According to PBEsol, K2PdTe2 (Cmc2_1) has a volume per atom of 32.7 Å³/atom.

At the SevenNet-0 (machine-learned potential) level, PtSeO4 (Cmcm) shows a volume per atom of 12.9 Å³/atom.

According to PBEsol, Co6Pd (I4/mmm) has a volume per atom of 11.1 Å³/atom.

At the r2SCAN level, Al5Ni2TaTi2 (P4/mbm) shows a volume per atom of 14.7 Å³/atom.